HSE06+D3(BJ) predicts that HfSnS2Te2 in P3m1 (remark: without LO-TO splitting) has a highest zone-center phonon of 313 cm-1.